Calculated properties

Within rev-vdW-DF2, the elementary step CH3OH* → CH3O* + H* on EtCp-covered Ru(10-15) (1.8 EtCp nm⁻²) (1.69 nm² cell) (remark: this method missed its lab check on clean surfaces' barriers; any barrier to entering the layer is left out) is found to have a transition-state energy relative to the gas-phase reactant of -0.28 eV.
Within RPBE on rescaled rev-vdW-DF2 geometries, one Ga atom filling a single Ti vacancy 5.1 Å beneath the Si/Ti-terminated (210) facet of TiSi (axes b < c < a) (remark: the same calculation in rev-vdW-DF2 missed its lab check on pure metals) is found to have an energy change on replacing one titanium atom with gallium drawn from gaseous GaH3 less 3/2 H2, the removed atom going to solid titanium of 2.29 eV.
F migration toward the Al-terminated (100) face of NiAl from below (the most weakly bound atom of an adsorbed layer of 4.5 F atoms/nm² (3 per cell), with the others left on the surface, from its most stable site up to 2.15 Å deep to that on the surface) was studied in RPBE + harmonic transition-state theory on rescaled rev-vdW-DF2 geometries and vibrations (remark: not checked against measurements; metastable, as a structure with another adatom moved lies lower; a lower minimum on the inner side makes the barrier from there higher; the saddle leads to a state with another adatom moved), where its log₁₀ rate constant (s⁻¹) at 200 °C equals 4.6, its log₁₀ rate constant (s⁻¹) at 300 °C equals 6.1 and its log₁₀ rate constant (s⁻¹) at 400 °C equals 7.1.
Within harmonic transition-state theory on RPBE//rev-vdW-DF2, the reaction CF3CHO* → CF3CO* + H* on Ir(111) precovered with 3.9 N per nm² (1.03 nm² cell) (remark: the reactant is unbound in this method, so this means little) is found to have a log10 k_f(200 °C) in s⁻¹ of 11.9, a log10 k_f(300 °C) in s⁻¹ of 12.0 and a log10 k_f(400 °C) in s⁻¹ of 12.1.
Within DFT (r2SCAN), a Si dangling bond (backed by three O) with P in place of the Si near the interface of SiO2 on Si0.5Ge0.5(001) strained to Si (3.2 Å into the amorphous SiO2 from interface 2) (remark: one site in one model; shallow levels aren't counted) is found to have a stable charge state for E_F from E_V to E_C in Si0.5Ge0.5 of 0.00 e.
A Ga atom (neighbours O at 1.81, 1.82, 1.89 and 1.93 Å; nearest metal Ga at 2.79 Å; 2.06 Å from the defect) at an O vacancy (charge +2; the missing O was bonded to 3 Ga; nearest metals Ga at 1.7 Å, Ga at 2.1 Å, Ga at 2.2 Å, Ga at 2.5 Å and Ga at 3.3 Å) in amorphous indium gallium oxide with an atomic In:Ga ratio of 1:5 was studied in LAK ΔSCF on r2SCAN geometries (remark: not checked against measurements; a learned potential made the glass; without the cell's charged background, about 0.2 eV higher per unit of positive charge), where its Ga 2p core-level shift (CLS) from the mean Ga binding energy in the pristine film equals 0.48 eV.
Within PBEsol on r2SCAN+rVV10 geometries, an isolated slab with 6 metal-atom layers built from bulk P42/nmc HfO2 in the (101) orientation (indexed on a 3.6 × 3.6 × 5.2 Å cell, with 2 H2O taken up on each face per 45 Å² cell) (remark: not checked against measurements; it may have no barrier to the lower form; only metastable) is found to have an E_rel w.r.t. monoclinic P21/c bulk and H2O(g) at 0 K of 178.5 meV per cation.
A lead dopant on a zirconium site in zirconium silicate in I41/amd, tetragonal was studied in r2SCAN with HSE06 band edges (remark: spin-orbit coupling matters here, and is left out; may be too deep; a charge may not be stable; the host's gap may be too narrow), where its trap level E_t − E_v (0/-1) equals 3.52 eV, its trap depth E_c − E_t (0/-1) equals 2.93 eV, its trap level E_t − E_v (-1/-2) equals 3.63 eV and its trap depth E_c − E_t (-1/-2) equals 2.82 eV.
A complex of a tin dopant on a silicon site and a phosphorus dopant on a silicon site in alpha-quartz silica (net spin 0 μB at charge +1 and 1 μB at charge 0) was studied in HISS, where its ΔQ (+1/0) equals 6.80 amu^½ Å and its maximum ionic displacement between the +1 and 0 charge states equals 0.78 Å.
one excess H₂O, molecular or hydrolysed into two hydroxyls, in a-GaZnO (Ga:Zn = 1:2) (at a site beside a void where it rests at charge 0 as two hydroxyls, with O bonded to Ga at 1.90 Å, Zn at 2.03 Å, Zn at 2.44 Å, and O bonded to Zn at 1.99 Å, Zn at 2.05 Å, Zn at 2.36 Å) was studied in HSE06 (relaxed in HSE06) (remark: a learned potential made the glass; not checked against measurements, and a related check on crystals missed; one site in one model), where its energy of two hydroxyls relative to the intact molecule equals -0.42 eV.
Within RPBE on r2SCAN+rVV10 geometries, a shorted FeCAP made of (001)-oriented Pca21 ZrO2 and (111)-oriented, tantalum-terminated TaC electrodes (8 cation planes thick, rock-salt TaC strained to fit the film, abrupt single-domain model, polarization counted from cubic fluorite) (remark: the same calculation in r2SCAN+rVV10 missed its lab check; includes any change in the interface's bonding) is found to have a change in electron Schottky barrier height on polarization reversal (P away from minus toward the electrode) of -0.76 eV.
Within DFT (r2SCAN), an In atom (with a share of the trapped electrons; neighbours O at 2.04, 2.08, 2.18 and 2.24 Å; H at 2.27 Å; nearest metal In at 2.97 Å; 2.27 Å from the defect) at an O vacancy holding one H (charge -1; as H on metal; the missing O was bonded to 1 In, 2 Ga and 1 Zn; nearest metals Ga at 1.8 Å, Ga at 2.2 Å, In at 2.5 Å, Ga at 3.0 Å and Zn at 3.2 Å) in amorphous In-Ga-Zn oxide (In:Ga:Zn = 3:2:1) (remark: not checked against measurements; a learned potential made the glass; it may ionize in a larger cell; metals trap two of the electrons, and in HSE06 such forms are almost never as stable as charge +1; includes a lasting rearrangement of the glass; without the cell's charged background, about 0.2 eV higher per unit of positive charge; with the core hole its sign may differ) is found to have an In 1s XPS binding energy shift (initial-state approximation) referenced to the mean of all In sites in the defect-free film of 0.32 eV and an In 1s binding energy shift without final-state effects, relative to the same atom in the absence of the defect of 0.35 eV.
A Zn atom (bonded to 5 O; 3.96 Å from the defect) at interstitial H (charge +1; as a hydroxyl; nearest metals Zn at 2.4 Å, Zn at 2.4 Å, Zn at 2.5 Å, Zn at 2.5 Å and In at 3.0 Å) in amorphous indium zinc oxide with an atomic In:Zn ratio of 1:3 was studied in DFT (r2SCAN) (remark: not checked against measurements; a learned potential made the glass; includes a lasting rearrangement of the glass; without the cell's charged background, about 0.2 eV higher per unit of positive charge; with the core hole its sign may differ), where its Zn 1s XPS binding energy shift (initial-state approximation) referenced to the mean of all Zn sites in the defect-free film equals -0.28 eV and its Zn 1s binding energy shift without final-state effects, relative to the same atom in the absence of the defect equals 0.17 eV.
A complex of a magnesium dopant on an aluminum site and a carbon dopant on an oxygen site in α-alumina in R-3c, rhombohedral (charge 0, spin 1/2, about C1 symmetry, nucleus: Al with 5 O at 1.85 to 1.98 Å and 1 C at 2.05 Å, 2.05 Å from the atom with the most spin) was studied in PBEsol on HSE06 geometries, where its ²⁷Al quadrupolar coupling constant equals -5.09 MHz and its Voronoi spin population of the atom equals 0.033 electrons.
Interstitial phosphorus (P_i) diffusion in ditantalum nitride in P-31m, trigonal (at rest P takes a site of N and pushes that atom out, in the fastest direction, within the (001) plane) was studied in PBEsol + harmonic transition-state theory on rescaled r2SCAN geometries and vibrations (remark: not checked against measurements; the lowest interstitial has a host atom off its site, which may take a high barrier to reach; in the undisturbed crystal it would dissolve less, bind to vacancies more strongly and perhaps move faster; one saddle of the network is mostly a move of host atoms, with an assumed prefactor; reaching this path from the most stable site may cost more), where its log₁₀ D (D in m²/s) at 100 °C equals -42.0, its log₁₀ D (D in m²/s) at 400 °C equals -26.3, its log₁₀ D (D in m²/s) at 800 °C equals -19.0, its apparent activation energy of the diffusion coefficient at 400 °C equals 2.61 eV and its log10 of the diffusion pre-exponential factor D_0 (m²/s) at 400 °C equals -6.7.
Within DFT (PBEsol), diffusion of the interstitial C along the coincidence interface of Si-terminated CoSi2(111) with Si-terminated 3C-SiC(111) (matched at 9:13 surface cells, rotated by 13.9°, SiC strained by 1.5% and 1.5%) (remark: the same calculation in r2SCAN missed its lab check; an idealized interface; the defect's lowest form includes an antisite, and might come apart; some host atoms leave their sites in the lowest form) is found to have an E_segr vs the same defect in bulk CoSi2 (<0 = bound) of -1.68 eV.
Within r2SCAN+rVV10, orthorhombic HfO2 (Pbcn, nonpolar) doped with 6.25 cation% Gd and 3.12 anion% F (stress-free, one quasi-random Hf30Gd2O62F2 cell) is found to have an effective coordination number (ECN) of F of 2.9 and a mean bond length around F of 2.200 Å.
HF* on Si-terminated ZrSi2(021) (c < a < b) was studied in detailed balance with unit sticking on RPBE//rev-vdW-DF2 (remark: the same calculation in rev-vdW-DF2 missed its lab check on binding energies), where its log10 of the rate constant for desorption in s⁻¹ at 200 °C equals 13.5, its log10 of the rate constant for desorption in s⁻¹ at 300 °C equals 13.8 and its log10 of the rate constant for desorption in s⁻¹ at 400 °C equals 13.9.
cyclo[C(CH2O)CHCHCHCH]_ad + O_ad → cyclo[C(CHO)CHCHCHCH]_ad + OH_ad on the (100) surface of Rh was studied in r2SCAN+rVV10//rev-vdW-DF2 (remark: the same calculation in rev-vdW-DF2 missed its lab check), where its transition-state energy relative to the separately adsorbed reactants equals 1.41 eV.
Within PBE0-D3(BJ)/SMD//B3LYP-D4, aqueous Si–N cleavage of the Si(OH)3-NHSi(NH2)3 cluster model of SiN_x with water as the reactant and H3PO4 as the promoter (3 further explicit waters, etchant at 1 mol/L, associative path) (remark: this method missed its lab check; the change with temperature is unreliable; ωB97M-V's Si-N barriers are far below those from measured etch rates) is found to have a log10 of the pseudo-first-order Eyring rate constant per bond in s⁻¹ at 80 °C and 1 mol/L etchant of 2.7 and a log10 of the pseudo-first-order Eyring rate constant per bond in s⁻¹ at 160 °C and 1 mol/L etchant of 4.6.
Within RPBE//rev-vdW-DF2, the reaction SiH2SiH2* → 2 SiH2* on Ni-terminated δ-Ni2Si(100) (axes b < a < c) precovered with 13.4 Si per nm² (1.05 nm² cell) (remark: not checked against measurements; the surface itself rearranges) is found to have a Δ_rE for separately adsorbed species of -0.01 eV.
Within DFT (PBEsol), the band of the Al-N stretch of NH2 bonded to Al (2 modes per cell) at the reacting site before the step N-H* + SiMe3(NMe2) → N-SiMe3* + HNMe2 on (10-10) surface of AlN with one NH2 group bonded to each outermost aluminum and one hydrogen atom to each outermost nitrogen (0.9 nm² cell) is found to have an intensity-weighted average harmonic wavenumber of 707 cm-1.
Within DFT (r2SCAN), an O atom (bonded to 1 Ga and 3 Zn; 2.62 Å from the defect) at an O vacancy (charge 0; the missing O was bonded to 2 Ga and 1 Zn; nearest metals Ga at 1.3 Å, Ga at 1.5 Å, Zn at 2.6 Å, Zn at 3.1 Å and Zn at 3.1 Å) in amorphous Ga-Zn oxide (Ga:Zn = 1:5) (remark: such values missed their lab check; a learned potential made the glass) is found to have a ¹⁷O C_Q of 2.87 MHz and an asymmetry parameter of the nuclear quadrupole interaction of 0.40.
a free-standing (111) film of 6 cation layers cut from polar orthorhombic (Pca21) Hf0.5Zr0.5O2 (polar axis c, Hf and Zr in alternate planes, with 1 × (OH⁻ added on the positive face and H⁺ added on the negative face), doped with 1 Ge for Hf per 45 Å² cell, dopants in the outermost cation layer at the polarization's negative face) was studied in LDA on r2SCAN+rVV10 geometries (remark: not checked against measurements; includes a lasting rearrangement of the host; sensitive to the arrangement of H), where its doping-induced shift of the vacuum level at the positive polar face relative to that at the negative polar face equals -0.03 eV.
the Si-terminated fluorite CoSi2(111) / 7 atomic planes of N-terminated rock-salt TaN(111) / Si-terminated fluorite CoSi2(111) junction (listed from the bottom up, matched at 9:13:9 surface cells, strained by up to 0.4%, each crystal's close-packed rows turned from the last one's by 14° then 14°, the two leads aligned) was studied in RPBE (remark: the same calculation in r2SCAN missed its lab check; an idealized interface; a layer is distorted or partly rebuilt; counted to the lower form of the bare face), where its W_ad at the lower CoSi2/TaN interface equals 0.66 J m-2 and its work of adhesion at the upper TaN/CoSi2 interface equals 0.54 J m-2.
A complex of oxygen at a substitutional site and aluminum at a substitutional site in diamond (carbon) (charge 0, spin 1/2, about Cs symmetry, nucleus: C with 4 C at 1.48 to 1.55 Å, 1.48 Å from the atom with the most spin, mean of 2 alike) was studied in PBEsol on HSE06 geometries, where its ¹³C Fermi contact term a equals -19.7 MHz, its dipolar ¹³C hyperfine coupling constant T (A∥ = a_iso + 2T) equals 1.57 MHz and its Voronoi spin population of the atom equals 0.009 electrons.
One Kr atom in glassy Sc2O3 (at one cell's bottleneck, in a ring of 4 Sc and 4 O atoms, centred 1.62 Å from the nearest atom of the undisturbed glass, closest contact Kr to O 2.41 Å) was studied in PBE0-D3(BJ) on r2SCAN+rVV10 geometries (remark: not checked against measurements; a learned potential made the glass; bonds of the glass change; a lower path may be missing), where its E_a for permeation (highest transition state on the easiest route through the glass vs. the free gas) equals 5.93 eV and its overall diffusion barrier along the optimal minimum-energy path (MEP) through the glass, referenced to the lowest-energy site equals 2.97 eV.
Within LDA on r2SCAN+rVV10 geometries, an isolated slab of 6 cation layers cleaved from bulk rutile TiO2 (P42/mnm) along the (110) plane (2×1 cell, bare, doped with 1 N for O and 1 F for O per 38 Å² cell, dopants in the second cation layer) (remark: not checked against measurements) is found to have an energy of solution of N from HF and NH3, releasing H2O of 1.468 eV per N and a vacuum-level offset of the doped film minus that of the undoped film (dopant-side face relative to the opposite face) of 0.00 eV.
Within DFT (r2SCAN), interstitial platinum (Pt_i) diffusion in Ti2CN in I41/amd, tetragonal (an ordered alloy) is found to have a net atomic charge of Pt from Bader analysis, lowest-energy state of -1.06 e, a local magnetic moment on Pt in the most stable configuration of 0 Bohr magnetons, a relaxation volume Ω_rel of the lowest-energy state of 26.1 Å^3, a shortest Pt–C interatomic distance in the most stable configuration of 2.15 Å and a shortest Pt–Ti interatomic distance in the most stable configuration of 2.38 Å.
Within HSE06 on r2SCAN geometries, an H that isn't a hydroxyl's at an O vacancy holding one H (charge 0; with one electron trapped on metals) in InGaZnO4 quenched into the amorphous state at 3 K ps⁻¹ (remark: not checked against measurements; a learned potential made the glass; such forms are almost never the stable ones; most sites may ionize in a larger cell; some sites aren't minima in HSE06; some sites have a separate and much higher structure than the next lower charge's) is found to have an A_iso, ¹H (mean, 3 sites bonded to 2 Zn) of 79 MHz.
Within DD-r2SCAN, Al on Ga's site next to Li on Ga's site in wurtzite GaN in P63mc (net spin 2 μB at charge 0 and 1 μB at charge -1) (remark: from an extrapolated curve; such barriers missed their lab check, and real ones can be far lower) is found to have a classical barrier to electron trapping by the defect in charge state 0, from configuration-coordinate curves of 1.54 eV, a Marcus barrier for electron capture in charge state 0 of 1.75 eV, a classical hole-capture energy barrier from the crossing of the configuration-coordinate curves, initial charge -1 of 0.05 eV and a Marcus barrier for hole capture in charge state -1 of 0.02 eV.
Within r2SCAN-D4/SMD//B3LYP-D4, aqueous hydrolytic cleavage of Si-N in SiF2-NH within the SiF2NH(SiH2NH) ring, a model for silicon nitride (3 further explicit waters, in pure water, associative path) (remark: this method missed its lab check) is found to have a Gibbs energy ΔG of the post-reactive complex relative to the reactants at infinite separation (25 °C) of -125.7 kJ/mol.